the aqueous equilibrium [La(C6H5O2)(H2O)7]²⁺ ⇌ [La(C6H4O2)(H2O)6]⁺ + H2O + H⁺, ligand, in any protonation state: catecholate by ωB97M-V/SMD//B3LYP-D4 with 12 explicit outer waters (remark: this method missed its lab check; the method's mean absolute error on like measurements is 1.6 log units) -> dissociation constant (pKa, 25 °C) 4.1, ΔG° of reaction at 25 °C 23.7 kJ/mol
clean β-Ga₂O₃(010) slab, ordered monolayer of the thiol C6H6S (R-SH → RS* + H*, R = phenyl, H* on a surface anion), 1.46 molecules per nm², 1 per cell by BEEF-vdW on rev-vdW-DF2 geometries (remark: not checked against measurements; the uncoated surface has a lower, rebuilt form) -> grafting energy per molecule from the vapour onto the ungrafted surface (favourable when negative) -2.44 eV